DFT results

1. freestanding HfO₂ membrane with (101) faces and 8 cation layers, derived from the polar oIII polymorph (Pca2_1), without surface passivation, polar axis along [001]: r2SCAN+rVV10 (remark: not checked against measurements; includes the effect of the field from its faces' net charge; it may have no barrier to the lower form; only metastable) relative energy (vs. this slab's lowest-energy structure found) 78 meV per cation